Compound  Symmetry  Case  Method  Remark  Result  measured
C1 Li4 S1 Sr1  No. 187  -  PBEsol  doubtful: the gap is so narrow that the bands may be inverted  harmonic average of the effective mass of holes over crystal directions 0.708 m0  -
ordered Sc₀.₅In₀.₅N  No. 166  (10-10) biaxial strain, ε = -2%  PBE  -  strain energy 12.47 meV/atom; average in-plane normal stress (+ tensile, − compressive) -8.236 GPa  -
Ba4 O10 Ti3  No. 64  -1.2% [010] uniaxial strain  PBEsol  -  average electron effective mass 0.66 m0  -
hexagonal gallium(II) sulfide  -  (0001) biaxial strain, ε = +3%  HSE06@PBE  -  theoretical minimum direct band gap 1.780 eV  unstrained GaS (hexagonal, P63/mmc): smallest direct gap = 3.05 eV
Al4 B3 P7  No. 8  -  PBE  -  formation energy from the elements -0.35 eV per atom  -
Si5Ge3  P-43m  +2.4% biaxial strain in the (111) plane  GLLB-SC  -  harmonic average of the effective mass of holes over crystal directions 0.175 m0  -
Cs1 O9 W3  No. 191  +0.5% [0001] uniaxial strain  SevenNet-l3i5 (machine-learned potential)  -  strain energy 0.523 meV/atom; uniaxial stress (+ tensile, − compressive) 2.267 GPa  -
Hf2Nb2CN3  R-3m  -  r2SCAN  -  average volume per atom 11.3 Å3/atom  -
Hf1 Ru1 S8 V2  No. 10  -  MACE-MPA-0 (machine-learned potential)  without LO-TO splitting  highest optical phonon frequency at Γ 360 cm-1  -
ordered GaAs₀.₅Sb₀.₅  No. 160  under uniaxial strain of +4.5% in the [0001] direction, other dimensions fixed  PBEsol  -  average DOS within approximately ±0.2 eV of the Fermi level 0.054 states/eV per atom; strain energy 18.10 meV/atom; uniaxial stress (+ tensile, − compressive) 4.791 GPa  -
Ca1 Eu1 Hf1 O6 Ti1  No. 216  -  MACE-MPA-0 (machine-learned potential)  -  formation energy from the elements -3.35 eV per atom  -
Al2 As3 Ga1  No. 44  -  PBE  -  lowest Γ-point phonon frequency excluding acoustic modes (imaginary reported as negative) 83.23 cm-1  -